Computed values

| compound | system | method | remark | result |
|---|---|---|---|---|
| oxygen vacancy in 1:3:6 amorphous In-Ga-Zn oxide (In:Ga:Zn cation ratio) | 154-atom cell, configuration 5 | DFT-r2SCAN | a learned potential made the glass; not checked against measurements; the RPA puts such levels lower in energy | E_CBM − ε(+2/0), each charge state in its own ground-state site -0.29 eV |
| nitrogen substituting for oxygen in amorphous gallium zinc oxide with Ga:Zn = 1:2 | oxygen site, original nearest neighbors: Ga 1.92 Å, Zn 1.96 Å, Zn 1.99 Å, Zn 2.09 Å | DFT-r2SCAN | a learned potential made the glass; not checked against measurements, and a related check on crystals missed; the RPA puts such levels lower in energy; one site in one model | transition level (1+/1-) below Ec 1.15 eV |
| one N atom replacing one O atom in a-InGaZnO₄ at a reduced density of 5.53 g/cm³ | mean of the values at the individual sites | DFT-HSE06 | a learned potential made the glass; not checked against measurements, and a related check on crystals missed; the RPA puts such levels lower in energy | transition level (1+/1-) below Ec 0.87 eV |
| nitrogen substituting for oxygen in amorphous indium zinc oxide with In:Zn = 1:2 | oxygen site, original nearest neighbors: Zn 1.96 Å, In 2.22 Å, In 2.23 Å, In 2.26 Å | HSE06 (relaxed in HSE06) | a learned potential made the glass; not checked against measurements, and a related check on crystals missed; one site in one model | donor level (1+/0) below Ec 0.86 eV; acceptor level (0/1-) below Ec 0.90 eV; transition level (1+/1-) above Ev 1.16 eV; donor level (1+/0) above Ev 1.18 eV; acceptor level (0/1-) above Ev 1.13 eV |
| oxygen vacancy in 1:1:2 amorphous In-Ga-Zn oxide (In:Ga:Zn cation ratio) | 162-atom cell, configuration 4 | DFT-r2SCAN | a learned potential made the glass; not checked against measurements; the RPA puts such levels lower in energy | E_CBM − ε(+2/0), each charge state in its own ground-state site -0.09 eV |
| interstitial O in amorphous In-Zn oxide (In:Zn = 1:1) | at a site where it rests at charge 0 as a peroxide ion, with O bonded to Zn at 1.97 Å, In at 2.33 Å, In at 2.40 Å, and O bonded to In at 2.17 Å, Zn at 2.35 Å, In at 2.38 Å | DD-PBE0 | a learned potential made the glass; not checked against measurements, and a related check on crystals missed; a single hole may be bound too weakly; one site in one model | acceptor level (0/1-) below Ec 0.38 eV; double acceptor level (1-/2-) below Ec 1.12 eV; acceptor level (0/1-) above Ev 2.22 eV; double acceptor level (1-/2-) above Ev 1.49 eV |
| interstitial H in amorphous In-Ga oxide (In:Ga = 1:2) | 180-atom sample no. 3 | DD-PBE0 | a learned potential made the glass; not checked against measurements | E_CBM − ε(+1/-1) for the lowest-energy site at each q (hydride only at q = -1) -0.29 eV; E_CBM − ε(+1/-1), each charge state in its own ground-state site -0.15 eV |
| single N-for-O substitution in an amorphous oxide with cation composition In:Ga:Zn = 1:1:4 | at the oxygen site with four zinc nearest neighbours at 1.94, 1.99, 2.01 and 2.02 Å prior to defect formation | HSE06 (relaxed in HSE06) | a learned potential made the glass; not checked against measurements, and a related check on crystals missed; one site in one model; may include the glass's own relaxation; includes a lasting rearrangement of the glass | donor level (1+/0) below Ec 0.76 eV; transition level (1+/1-) above Ev 1.68 eV; donor level (1+/0) above Ev 1.67 eV |
| nitrogen substituting for oxygen in amorphous gallium zinc oxide with Ga:Zn = 5:1 | at an O site with original Ga–O bond lengths of 1.83, 1.86 and 1.93 Å | HISS | a learned potential made the glass; not checked against measurements, and a related check on crystals missed; a single hole may be bound too weakly; one site in one model; includes a lasting rearrangement of the glass | acceptor level (0/1-) below Ec 1.60 eV; acceptor level (0/1-) above Ev 2.74 eV |
| oxygen on the boron site in freestanding monolayer h-BN | - | rev-vdW-DF2 | the same atoms are lower as another defect; the conduction band edge is a weakly bound state; such values missed their lab check | donor level (1+/0) below Ec 4.65 eV; acceptor level (0/1-) below Ec 1.70 eV |
| amorphous indium gallium oxide (In:Ga = 1:1 in atomic ratio) with interstitial oxygen | at a site where it rests at charge 0 as a peroxide ion, with O bonded to Ga at 1.97 Å, In at 2.23 Å, In at 2.53 Å, and O bonded to Ga at 1.85 Å, In at 2.34 Å | DFT-HSE06 | a learned potential made the glass; not checked against measurements, and a related check on crystals missed; the RPA puts such levels lower in energy; one site in one model | transition level (0/2-) below Ec 1.10 eV |
| N on O's site in amorphous In-Ga-Zn oxide (In:Ga:Zn = 10:1:1) | at an O site originally bonded to In at 2.07 Å, In at 2.10 Å, In at 2.16 Å | HISS | a learned potential made the glass; not checked against measurements, and a related check on crystals missed; a single hole may be bound too weakly; one site in one model | donor level (1+/0) below Ec 1.31 eV; acceptor level (0/1-) below Ec -0.23 eV; donor level (1+/0) above Ev 1.69 eV; acceptor level (0/1-) above Ev 3.22 eV |
| O_i defect in amorphous In-Ga-Zn oxide, cation ratio In:Ga:Zn = 2:1:3 | at a site where it rests at charge 0 as a peroxide ion, with O bonded to In at 2.16 Å, In at 2.25 Å, In at 2.29 Å, and O bonded to Zn at 2.07 Å, Zn at 2.10 Å | HISS | a learned potential made the glass; not checked against measurements, and a related check on crystals missed; a single hole may be bound too weakly; one site in one model; includes a lasting rearrangement of the glass; a lower form of another sort isn't counted | double acceptor level (1-/2-) below Ec 1.62 eV; double acceptor level (1-/2-) above Ev 1.53 eV |
| chlorine substituting for oxygen in amorphous indium zinc oxide with In:Zn = 2:1 | at the oxygen site with four indium nearest neighbours at 2.10, 2.18, 2.26 and 2.26 Å prior to defect formation | DD-PBE0 | a learned potential made the glass; not checked against measurements; one site in one model; the ion has left its site, so it's more like an interstitial near a neutral vacancy | transition level (1+/1-) below Ec -0.69 eV |
| substitutional nitrogen impurity (N_O) in amorphous In₂O₃ | at the oxygen site with four indium nearest neighbours at 2.10, 2.18, 2.21 and 2.22 Å prior to defect formation | HISS | a learned potential made the glass; not checked against measurements, and a related check on crystals missed; one site in one model | transition level (1+/1-) below Ec 0.53 eV; transition level (1+/1-) above Ev 2.32 eV |
| F on O's site in amorphous In-Ga-Zn oxide (In:Ga:Zn = 5:1:6) | mean over sites | DFT-r2SCAN | a learned potential made the glass; not checked against measurements; some sites trap no further electrons; some of its traps are shallow in r2SCAN, and may ionise in a larger cell | transition level (1+/1-) below Ec -1.08 eV |
| Cl on O's site in amorphous In-Ga-Zn oxide (In:Ga:Zn = 1:3:2) | mean over sites | DD-PBE0 | a learned potential made the glass; not checked against measurements; some of its traps are shallow in r2SCAN, and may ionise in a larger cell | transition level (1+/1-) below Ec 0.26 eV |
| single N-for-O substitution in an amorphous oxide with cation composition In:Ga:Zn = 2:1:1 | O site, originally CN = 4 with r(Zn–O) = 1.91, 1.95 Å and r(In–O) = 2.18, 2.28 Å | DFT-HSE06 | a learned potential made the glass; not checked against measurements, and a related check on crystals missed; the RPA puts such levels lower in energy; one site in one model | transition level (1+/1-) below Ec 0.83 eV |
| nitrogen substituting for oxygen in amorphous indium zinc oxide with In:Zn = 5:1 | O site with Zn–O = 1.90 Å and In–O = 2.09, 2.22 Å before defect formation | HISS | a learned potential made the glass; not checked against measurements, and a related check on crystals missed; one site in one model | transition level (1+/1-) below Ec 0.17 eV; transition level (1+/1-) above Ev 2.76 eV |
| amorphous indium gallium oxide (In:Ga = 2:1 in atomic ratio) with interstitial oxygen | site relaxing to an O–O peroxide dimer in the 0 charge state, with neighbors Ga at 1.98 Å and In at 2.26 Å on one end, two In at 2.22 and 2.24 Å on the other | HISS | a learned potential made the glass; not checked against measurements, and a related check on crystals missed; one site in one model | transition level (0/2-) below Ec 1.23 eV; transition level (0/2-) above Ev 2.14 eV |
| peroxide-type STH defect (q = +2) in a-InGaZnO (In/Ga/Zn = 3/1/1) | on atoms within a few Å of an O site at the VBM, initially bonded to Zn (1.87 Å), Ga (1.92 Å) and In (2.03 Å) | DFT-r2SCAN | a learned potential made the glass; not checked against measurements, and a related check on crystals missed; a single hole may be bound too weakly; one site in one model; the holes would rather be in the valence band | double donor level (2+/1+) below Ec 1.01 eV; double donor level (2+/1+) above Ev -0.06 eV |
| amorphous indium gallium oxide (In:Ga = 1:5 in atomic ratio) with interstitial hydrogen | 180-atom cell, configuration 7 | DD-PBE0 | a learned potential made the glass; not checked against measurements | E_CBM − ε(+1/-1) for the lowest-energy site at each q (hydride only at q = -1) -0.02 eV; E_CBM − ε(+1/-1), each charge state in its own ground-state site 0.07 eV |
| interstitial O in amorphous In-Ga-Zn oxide (In:Ga:Zn = 1:2:1) | at a site where it rests at charge 0 as a peroxide ion, with O bonded to Ga at 1.97 Å, Zn at 2.06 Å, and O bonded to In at 2.15 Å, In at 2.16 Å | DFT-r2SCAN | a learned potential made the glass; not checked against measurements, and a related check on crystals missed; the RPA puts such levels lower in energy; one site in one model | transition level (0/2-) below Ec 0.65 eV |
| interstitial O₂ molecule in a-InZnO with In:Zn = 1:3 | at a site beside a void where it rests at charge 0 as a triplet O2 molecule, with O bonded to Zn at 2.36 Å, and O bonded to Zn at 2.31 Å | HSE06 (relaxed in HSE06) | a learned potential made the glass; not checked against measurements, and a related check on crystals missed; one site in one model; includes a lasting rearrangement of the glass | transition level (0/2-) below Ec 0.78 eV; acceptor level (0/1-) below Ec 0.99 eV |